Simulation summary

Calculations on ordered AlAs₀.₇₅Sb₀.₂₅ (space group #160) with DFT-PBEsol yield an average electron effective mass of 0.32 mₑ. With DFT-PBEsol, we obtain for Br₈CdCu₄Hg (space group #38) (remark: doubtful: the gap is so narrow that the bands may be inverted) an average electron effective mass of 0.14 mₑ. With DFT (r2SCAN), we obtain for C₆H₃I₃ (space group #19) (at 1.5 gigapascals) (remark: doubtful) an average electron effective mass of 2.26 mₑ. Calculations on cyclohexaselenium (Se) (at 1.5 gigapascals) with HSE06+D3 yield an average electron effective mass of 0.39 mₑ. With r2SCAN+D3(BJ), we obtain for Br₆Li₂Pd (space group #148) an average electron effective mass of 1.48 mₑ. With LAK, we obtain for Ag₄Be₂GeSe₈Si (space group #38) an average electron effective mass of 0.21 mₑ. With AM05, we obtain for ordered Cs₀.₅Rb₀.₅H (space group #123) an average electron effective mass of 0.39 mₑ. With DFT-PBEsol, we obtain for SrS3 (space group Aea2) (+2.4% biaxial strain in the (001) plane) (remark: doubtful: two programs disagree under PBEsol) an average electron effective mass of 0.69 mₑ.